compound & space group & system & theory & remark & result \\
\hline
Hg2Zn3S4Se & Imm2 & +3% shear strain between [100] and [010] & DFT (PBE) & - & hole mass (harmonic mean over directions) 0.154 m_e; energy relative to the unstrained cell 0.934 meV/atom; shear stress 0.423 GPa \\
BeLu$_2$P$_2$S & P-6m2 & - & DFT (PBE) & - & hole mass (harmonic mean over directions) 0.398 m_e \\
ScInTe$_3$ & P3m1 & - & r²SCAN+D3(BJ) & - & hole mass (harmonic mean over directions) 0.630 m_e \\
2H-CuGaO$_2$ & - & +3% biaxial strain in the (0001) plane & DFT (PBE) & doubtful & hole mass (harmonic mean over directions) 3.175 m_e \\
SrTaSbO6 & F-43m & - & LDA+U & doubtful & hole mass (harmonic mean over directions) 1.380 m_e \\
ZrPtSSe$_3$ & - & two-dimensional (2D) nanosheet & DFT (PBE) & - & hole mass (harmonic mean over directions) 0.338 m_e \\
γ-P$_3$N$_5$ & - & - & rSCAN & doubtful & hole mass (harmonic mean over directions) 1.014 m_e \\
Sn$_2$S$_3$Se & Pm & +1% biaxial strain in the (100) plane & PBE+D3 & - & hole mass (harmonic mean over directions) 0.572 m_e \\
Sn$_2$GeSi$_3$N$_8$ & Pm & +2.4% uniaxial strain along [001] & DFT (r2SCAN) & doubtful & hole mass (harmonic mean over directions) 3.878 m_e \\
H$_2$SO$_4$ & P2$_1$2$_1$2$_1$ & - & DFT-LDA & doubtful & hole mass (harmonic mean over directions) 4.867 m_e \\
Sr$_2$MgGe$_2$O$_7$ & P-42$_1$m & +0.5% uniaxial strain along [001] & DFT (PBEsol) & doubtful & hole mass (harmonic mean over directions) 5.646 m_e \\
CdMgTe$_2$ & P3m1 & - & DFT (PBEsol) & - & hole mass (harmonic mean over directions) 0.295 m_e \\
ZrSiC$_2$ & R3m & - & DFT (PBEsol) & - & hole mass (harmonic mean over directions) 0.785 m_e \\
BaSrZr$_2$O$_6$ & Amm2 & +1.5% biaxial strain in the (001) plane & DFT (PBE) & doubtful & hole mass (harmonic mean over directions) 1.266 m_e \\
Ca$_3$PbF$_8$ & P4/mmm & +1.8% shear strain between [110] and [001] & DFT (PBE) & - & hole mass (harmonic mean over directions) 3.084 m_e; energy relative to the unstrained cell 0.355 meV/atom; shear stress 0.449 GPa \\
WMoTe$_4$ & P-3m1 & - & rev-vdW-DF2 & doubtful & hole mass (harmonic mean over directions) 0.568 m_e \\
Ga$_5$AlN$_6$ & R3 & - & DFT-LDA & - & hole mass (harmonic mean over directions) 0.472 m_e \\
cubic Cs$_3$Sb & - & -1% uniaxial strain along [110] & DFT (r2SCAN) & doubtful & hole mass (harmonic mean over directions) 0.780 m_e \\
Y$_2$In$_3$N$_5$ & R-3m & - & DFT (PBEsol) & doubtful & hole mass (harmonic mean over directions) 0.691 m_e \\
BaZrS$_3$ & P6$_3$/mmc & on the lattice of BaZrSe3 & DFT (PBE) & - & hole mass (harmonic mean over directions) 0.904 m_e \\
LiH2OCl & Cmcm & - & DFT (r2SCAN) & doubtful & hole mass (harmonic mean over directions) 1.623 m_e \\
La3Al3N2O6 & Cm & +1.5% uniaxial strain along [010] & DFT (PBEsol) & - & hole mass (harmonic mean over directions) 3.648 m_e; energy relative to the unstrained cell 1.623 meV/atom; uniaxial stress, positive in tension 2.421 GPa \\
Pb$_2$SnTiO$_6$ & Pmm2 & - & DFT (PBE) & doubtful & hole mass (harmonic mean over directions) 0.696 m_e \\
ZrTiO$_4$ & P2/c & - & DFT (PBE) & doubtful & hole mass (harmonic mean over directions) 1.744 m_e \\
Zn$_2$SnGeO$_6$ & R3 & - & DFT (PBE) & doubtful & hole mass (harmonic mean over directions) 2.460 m_e \\
Ge$_3$Si$_3$N$_8$ & C2 & - & PBEsol+D3(BJ) & doubtful & hole mass (harmonic mean over directions) 1.450 m_e \\
In3P2As & Imm2 & - & DFT (PBEsol) & doubtful: the gap is so narrow that the bands may be inverted & hole mass (harmonic mean over directions) 0.055 m_e \\
Sc$_4$InN$_5$ & C2/m & - & DFT-LDA & - & hole mass (harmonic mean over directions) 0.515 m_e \\
KInPI & R3m & - & optB88-vdW & doubtful & hole mass (harmonic mean over directions) 0.302 m_e \\
In2AlP2As & P3m1 & - & PW91 & - & hole mass (harmonic mean over directions) 0.121 m_e \\
Mg3Zn4S3Se4 & Imm2 & - & vdW-DF-cx & - & hole mass (harmonic mean over directions) 0.443 m_e \\
KCl & Fm-3m & at 3 GPa & GLLB-SC & - & hole mass (harmonic mean over directions) 1.788 m_e \\